Computed values

Crystal  Space group  Method  Mean atomic volume [Å3/atom]
CoGeSn  No. 7  DFT-r2SCAN  18
CoN2Sr2  No. 139  DFT-r2SCAN  19
CaZn3S4  Cmc21  DFT-r2SCAN  21
CoMg2Se3  No. 36  r2SCAN+U  25
BaHfS2Se  No. 19  r2SCAN+rVV10  25
Ti3BO  Pnma  DFT-PBEsol  11
Ge6Rh6ScY4  No. 229  DFT-r2SCAN  18
FeIn2SSe3  No. 7  r2SCAN+rVV10  25